Calculated properties

| formula | case | method | remark | result |
|---|---|---|---|---|
| corundum (Al2O3) | Fe_Al defect, neutral defect with 5 unpaired electrons, concentration 1 × 10²⁰ cm⁻³ | PBEsol (partly with r2SCAN force constants) + T-matrix and Boltzmann transport | the same calculation in r2SCAN missed its lab check; leaves out scattering by the defect's spin or reorientation | average phonon-defect scattering rate at 2 THz due to force-constant changes only 0.063 ns⁻¹; average phonon-defect scattering rate at 3 THz due to force-constant changes only 0.33 ns⁻¹; average phonon-defect scattering rate at 4 THz due to force-constant changes only 1.2 ns⁻¹; average phonon-defect scattering rate at 6 THz due to force-constant changes only 13 ns⁻¹; average phonon-defect scattering rate at 8 THz due to force-constant changes only 48 ns⁻¹; average phonon-defect scattering rate at 12 THz due to force-constant changes only 50 ns⁻¹ |
| wurtzite GaN | Bi_Ga defect, defect charge q = 0, n_def = 1 × 10^20 cm^-3, orientation-averaged | PBEsol (partly with r2SCAN force constants) + T-matrix and Boltzmann transport | the same calculation in r2SCAN missed its lab check | lattice thermal conductivity κL at 300 K in the mass-only approximation for defect scattering 101 W m⁻¹ K⁻¹; phonon thermal conductivity at 300 K with defect-induced force-constant changes but no mass difference 102 W m⁻¹ K⁻¹ |